Simulation summary

surface dissociation step CH₃O* + * → CH₃* + O* on Al/Ni-terminated NiAl(110); RPBE//rev-vdW-DF2; activation energy from the adsorbed reactant 1.50 eV